Computed values

dried amorphous SiO2 surface with strained, exposed Si and a free OH density of 1.4 nm⁻², surface O atom (bonded to Si, and to Mg of the adsorbate; 0.8 Å below the adsorbate-free surface's top heavy atom) beside reacted MgCp2 (split into C5H5Mg (on O) and C5H5 (on Si)), adsorbed at a surface density of 0.69 × 10¹⁴ per cm² / r2SCAN on r2SCAN+rVV10 geometries (remark: one small patch, and a learned potential made the glass; the surface is metastable, as it has a lower form; other products may be lower) / ground-state partial charge on O from Bader analysis: -1.60 e / Bader charge of O with the core hole (hole charge included): -0.86 e